Calculated properties

When (1,3-cyclohexadiene)(p-cymene)ruthenium adsorbed on a full inhibitor layer of bis(dimethylamino)dimethylsilane (bound by SiMe2(NMe2)2 + H* → SiC4H12N* + C2H7N; 0.7 per nm²) on methylated a-SiO2 representing SiOCH, with surface densities of 2.8 nm⁻² for Si-CH3 and 1.4 nm⁻² for OH (cell footprint 1.45 nm²) is calculated with transition-state theory on rev-vdW-DF2//r²SCAN+rVV10 (remark: not checked against measurements; one patch of a glass that a learned potential made; the slab may have a lower form; with estimated vibrations), the activation energy of non-dissociative desorption at 250 °C (Arrhenius) is 0.65 eV, the log10 of the rate coefficient for molecular desorption in s⁻¹ at 150 °C is 11.1 and the log10 of the rate coefficient for molecular desorption in s⁻¹ at 250 °C is 12.6.